Simulation summary

O vacancy near the interface of amorphous Al2O3 on bixbyite In2O3(001), 4.7 Å into the bixbyite In2O3 from interface 1, at a site bonded to 4 In by HSE06 (remark: one site in one model; shallow levels aren't counted) -> stable charge with the Fermi level at the VBM of bixbyite In2O3 2 e, stable charge with the Fermi level at the CBM of bixbyite In2O3 1 e